{"formula": "Au3 Sc1", "sg": "Pmmn", "case": "(001) face, terminated by 2 Au, with ScAu beneath", "xc": "DFT-r2SCAN", "isotropic surface stress f (tensile positive) [N/m]": 1.7}
{"formula": "Al2 Ca3 P4", "sg": "C2/c", "case": "phosphorus vacancy defect (Vac_{P}), 8f (0.16, 0.09, 0.94)", "xc": "r2SCAN with HSE06 band edges", "(0/-) CTL above the VBM [eV]": 1.70, "(0/-) CTL below the CBM [eV]": 0.23}
{"formula": "Cu1 Gd2 Rb1 Se4", "sg": "Cmcm", "case": "(001) face, Se-terminated, with Gd beneath, from the bulk band edges", "xc": "r2SCAN+rVV10", "electron affinity [eV]": 4.01}
{"formula": "Ca6Al2O", "sg": "C2/m", "case": "(31-1) surface, ending in Ca over Ca and Ca", "xc": "DFT-r2SCAN", "workfunction [eV]": 2.36}
{"formula": "Ba1 Cl1 O2 Sb1", "sg": "Cmcm", "case": "antimony vacancy defect (Vac_{Sb})", "xc": "r2SCAN with HSE06 band edges", "remark": "further charges may be stable", "unpaired electron count at charge -1": 2, "unpaired electron count at charge -2": 1, "unpaired electron count at charge -3": 0.00}
{"formula": "Ga1 La3 Se7 Zn1", "sg": "P63", "case": "hydrogen interstitial (H_{i})", "xc": "r2SCAN+rVV10 with HSE06 band edges", "remark": "further charges may be stable", "(+/-) CTL above the VBM [eV]": 0.99, "(+/-) CTL below the CBM [eV]": 1.46}
{"formula": "ordered Sr0.2Ca0.8Se", "sg": "C2/m", "case": "(31-2) face, SrCa4Se5-terminated, with SrCa4Se5 beneath", "xc": "r2SCAN+rVV10", "Se surface-atom displacement along the outward normal, referenced to the slab center [Å]": 0.04, "Ca surface-atom displacement along the outward normal, referenced to the slab center [Å]": -0.11, "Sr surface-atom displacement along the outward normal, referenced to the slab center [Å]": 0.05}
{"formula": "sodium aluminum dioxide", "sg": "Pna21", "case": "(010) face, O-terminated, with NaAl beneath, from the bulk band edges", "xc": "DFT-HSE06", "electron affinity [eV]": 1.71}
{"formula": "Ca5 In4 Mg1", "sg": "P4/mmm", "case": "(100) face, MgIn4-terminated, with 5 Ca beneath", "xc": "DFT-r2SCAN", "workfunction [eV]": 3.87}
{"formula": "alpha-mercury diiodide", "sg": "P42/nmc", "case": "(001) face, I-terminated, with Hg beneath, from the bulk band edges", "xc": "r2SCAN+rVV10", "electron affinity [eV]": 4.74}
{"formula": "α-aluminum(III) oxide", "sg": "R-3c", "case": "gallium-copper pair (Ga_{Al}–Cu_{i})", "xc": "DFT-HSE06", "remark": "the host may rearrange around Ga_Al–Cu_i(-1); the host may rearrange around Cu_i(-1)", "E_bind (positive if bound) for (Ga_{Al}–Cu_{i})′ from Ga_{Al}^× + Cu_{i}′ [eV]": 1.69}
{"formula": "ZnAlPSe", "sg": "R3m", "case": "N on Se's site, in the growth that favours it most", "xc": "r2SCAN with HSE06 band edges", "formation energy E_f of the defect with charge 0 for a Fermi level at the top of the valence band [eV]": 3.42, "formation energy E_f of the defect with charge -1 for a Fermi level at the top of the valence band [eV]": 3.52}
{"formula": "molybdenum iron boride", "sg": "P4/mbm", "case": "(110) face, Mo-terminated, with 2 Fe beneath and, on the other side, B-terminated, with Mo2B2 beneath", "xc": "DFT-r2SCAN", "mean E_surf [J/m²]": 3.44, "tensile surface stress averaged over both faces and all in-plane directions [N/m]": 3.1}
{"formula": "calcium scandium oxide", "sg": "Pnma", "case": "calcium vacancy hopping, ion charge: 2, path: the easiest", "xc": "HSE06 on a learned potential's paths", "migration energy [eV]": 0.75}
{"formula": "Hg1 In1 P1 Se1", "sg": "R3m", "case": "(11-20) face, Hg1 In1 P1 Se1-terminated, with Hg1 In1 P1 Se1 beneath", "xc": "r2SCAN+rVV10", "surface energy per unit area [J/m²]": 0.55}
{"formula": "Be1 Cd3 Te4", "sg": "I-42m", "case": "cadmium-on-tellurium antisite (Cd_{Te})", "xc": "r2SCAN+rVV10 with HSE06 band edges", "unpaired electron count at charge +2": 0.00, "unpaired electron count at charge +1": 1, "unpaired electron count at charge 0": 0.00, "unpaired electron count at charge -1": 1, "unpaired electron count at charge -2": 0.00}
{"formula": "C15H16AgN3O3S", "sg": "P-1", "case": "(010) surface, ending in H (out of 3 H) over H, half a plane of C, C, 2 H, H, C, 2 H (out of 3 H) and C", "xc": "r2SCAN+rVV10", "surface energy per unit area [J/m²]": 0.11}
{"formula": "Ca1 H1 K3 O8 P2", "sg": "C2/m", "case": "(11-1) face, terminated by half a layer of K, with O beneath, from the bulk band edges", "xc": "DFT-HSE06", "IP [eV]": 5.86}
{"formula": "Mg3WN4", "sg": "Pmn21", "case": "(010) surface, ending in Mg2N2 over MgWN, from the bulk band edges", "xc": "DFT-HSE06", "electron affinity [eV]": 0.79}
{"formula": "Cu2GaAlO4", "sg": "P-3m1", "case": "Ho on Cu's site, in the growth that favours it most", "xc": "r2SCAN with HSE06 band edges", "remark": "further charges may be stable", "formation energy for E_F in the middle of the band gap [eV]": 5.30}
{"formula": "Y5Rh4Ir", "sg": "P4/mmm", "case": "(001) surface, ending in half a plane of Y over Rh, Y, Rh, Y and Ir", "xc": "DFT-r2SCAN", "workfunction [eV]": 2.32}
{"formula": "Co1 P1 Ta1", "sg": "Pnma", "case": "neutral phosphorus vacancy defect (Vac_{P}), μ_P at the P-rich limit", "xc": "DFT-r2SCAN", "energy of formation [eV]": 3.05}
{"formula": "Mg1 O3 Sn2", "sg": "Pnma", "xc": "DFT-r2SCAN", "E_form [eV per atom]": -1.83}
{"formula": "Ag1 F5 Si1", "sg": "C2/c", "case": "(11-1) face, Ag-terminated, with F beneath", "xc": "DFT-r2SCAN", "theoretical surface band gap [eV]": 3.70}
{"formula": "trisilicon tetranitride", "sg": "P63/m", "case": "beryllium diffusing interstitially, β-phase, charge state +2", "xc": "DFT-HSE06", "migration energy along [0 0 1] [eV]": 0.42}
{"formula": "Ba3Ge2B6O16", "sg": "P-1", "case": "neutral Ba vacancy, site 1a at 0 0 0, Ba-rich", "xc": "DFT-r2SCAN", "energy of formation [eV]": 10.65}
{"formula": "Pt2 Rh1 Ti1", "sg": "P4/mmm", "xc": "DFT-r2SCAN", "closest Pt–Pt contact distance [Å]": 2.73, "nearest-neighbour bond length d(Ti–Rh) [Å]": 2.73}
{"formula": "Cu2 Se3 Si1", "sg": "Cmc21", "case": "(100) face, CuSe-terminated, with SiSe beneath", "xc": "DFT-r2SCAN", "surface energy per unit area [J/m²]": 0.22}
{"formula": "4H-carborundum", "case": "fluorine-magnesium pair (F_{C}–Mg_{Si})", "xc": "DFT-HSE06", "E_bind (positive if bound) for Fermi energy at the valence band edge [eV]": 2.14, "E_bind (positive if bound) for Fermi energy at mid-gap [eV]": 3.38, "E_bind (positive if bound) for Fermi energy at the conduction band edge [eV]": 2.32, "E_bind (positive if bound) for neutral defects [eV]": 5.55}
{"formula": "Bi2 Br1 Nd1 O4", "sg": "P4/mmm", "case": "lead substituting for bismuth (Pb_{Bi})", "xc": "r2SCAN with HSE06 band edges", "remark": "4f levels left out", "(0/-) CTL above the VBM [eV]": 0.67, "(0/-) CTL below the CBM [eV]": 1.47}
{"formula": "Fe1 P1 Ta4", "sg": "P4/mcc", "case": "(001) face, FeP-terminated, with 4 Ta beneath", "xc": "DFT-r2SCAN", "workfunction [eV]": 4.39}
{"formula": "diamond cubic elemental silicon", "sg": "Fd-3m", "case": "antimony-zinc pair (Sb_{Si}–Zn_{Si})", "xc": "DFT-HSE06", "E_bind (positive if bound) for (Sb_{Si}–Zn_{Si})^× from Sb_{Si}^• + Zn_{Si}′ [eV]": 0.88, "E_bind (positive if bound) for (Sb_{Si}–Zn_{Si})′ from Sb_{Si}^• + Zn_{Si}′′ [eV]": 1.20}